DFT results

PbY2ZrO6 [I-42m] | SevenNet-l3i5 (machine-learned potential) (remark: without LO-TO splitting) | top optical phonon: 697 cm⁻¹
Zn2TeS [P-4m2] | AM05 | energy of formation: -0.49 eV per atom
AlCNi3 [Pm-3m] | DFT-PBE (remark: without LO-TO splitting) | top optical phonon: 633 cm⁻¹
Pt3Bi2 [P-3m1] | DFT-PBE | volume: 22.9 Å³ per atom